First-principles data

crystal & space group & theory & remark & result \\
\hline
h-yttrium indate & - & DFT (r2SCAN) & - & highest phonon frequency 650 cm-1; highest longitudinal phonon frequency at gamma 650 cm-1; mean phonon frequency 322 cm-1; Debye temperature of the mean phonon frequency 617 K; widest phonon gap 23 cm-1; zero point energy 59.8 meV/atom \\
ordered Ba0.25Sr0.75Te & Pm-3m, no. 221 & r2SCAN+rVV10 & - & highest phonon frequency 160 cm-1; highest longitudinal phonon frequency at gamma 160 cm-1; mean phonon frequency 92 cm-1; Debye temperature of the mean phonon frequency 177 K; widest phonon gap 0 cm-1; zero point energy 17.2 meV/atom \\
In5P3S3 & Pmm2, no. 25 & r2SCAN+rVV10 & - & highest phonon frequency 380 cm-1; highest longitudinal phonon frequency at gamma 380 cm-1; mean phonon frequency 200 cm-1; Debye temperature of the mean phonon frequency 383 K; widest phonon gap 38 cm-1; zero point energy 37.2 meV/atom \\
Ba4Bi3O10 & I4/mmm, no. 139 & DFT (r2SCAN) & has imaginary modes; may be too low, without LO-TO splitting & highest phonon frequency 535 cm-1 \\
Sc5Ge4 & Pnma, no. 62 & DFT (r2SCAN) & - & highest phonon frequency 279 cm-1; mean phonon frequency 176 cm-1; Debye temperature of the mean phonon frequency 338 K; widest phonon gap 0 cm-1; zero point energy 32.8 meV/atom; isochoric specific heat at 298 K 0.408 J/(g K) \\
LiSr3IrO6 & C2/c, no. 15 & DFT (r2SCAN) & - & highest phonon frequency 689 cm-1; mean phonon frequency 295 cm-1; Debye temperature of the mean phonon frequency 565 K; widest phonon gap 94 cm-1; zero point energy 54.8 meV/atom; isochoric specific heat at 298 K 0.406 J/(g K) \\
CsGdZnTe3 & Cmcm, no. 63 & r2SCAN+rVV10 & - & highest phonon frequency 194 cm-1; highest longitudinal phonon frequency at gamma 193 cm-1; mean phonon frequency 95 cm-1; Debye temperature of the mean phonon frequency 182 K; widest phonon gap 0 cm-1; zero point energy 17.7 meV/atom \\
Zr4Pd2N & Fd-3m & DFT (r2SCAN) & - & highest phonon frequency 466 cm-1; mean phonon frequency 188 cm-1; Debye temperature of the mean phonon frequency 360 K; widest phonon gap 156 cm-1; zero point energy 34.9 meV/atom; isochoric specific heat at 298 K 0.271 J/(g K) \\
Sm3AgSiS7 & P6_3, no. 173 & DFT (r2SCAN) & - & highest phonon frequency 569 cm-1; highest longitudinal phonon frequency at gamma 569 cm-1; mean phonon frequency 211 cm-1; Debye temperature of the mean phonon frequency 406 K; widest phonon gap 94 cm-1; zero point energy 39.3 meV/atom \\
LaSeF (lanthanum fluoroselenide) & P-6m2, no. 187 & DFT (r2SCAN) & - & highest phonon frequency 373 cm-1; highest longitudinal phonon frequency at gamma 373 cm-1; mean phonon frequency 172 cm-1; Debye temperature of the mean phonon frequency 331 K; widest phonon gap 57 cm-1; zero point energy 32.1 meV/atom \\
Cd2OSe & I-42d, no. 122 & DFT (r2SCAN) & may be too low, without LO-TO splitting & highest phonon frequency 439 cm-1 \\
Bi2(SeO4)(TeO3)2 & C2/c & DFT (r2SCAN) & - & highest phonon frequency 895 cm-1; highest longitudinal phonon frequency at gamma 895 cm-1; mean phonon frequency 331 cm-1; Debye temperature of the mean phonon frequency 635 K; widest phonon gap 93 cm-1; zero point energy 61.6 meV/atom \\